DFT-r2SCAN gives a neutral vanadium monovacancy (v_{V}) (14-fold site) in V-W-Mn compound V3WMn4 (space group Pmmm) (32-atom simulation cell) an electronic density of states near the Fermi level (within about 0.4 eV) of 0.513 states/eV per atom.
r2SCAN+rVV10 predicts that neutral antisite nickel on the aluminum sublattice (Ni_{Al}) (site 3 of 9) in Pt-Ni-Al compound Pt5NiAl9 (space group P3m1) (45-atom simulation cell) has an electronic density of states near the Fermi level (within about 0.4 eV) of 0.246 states/eV per atom.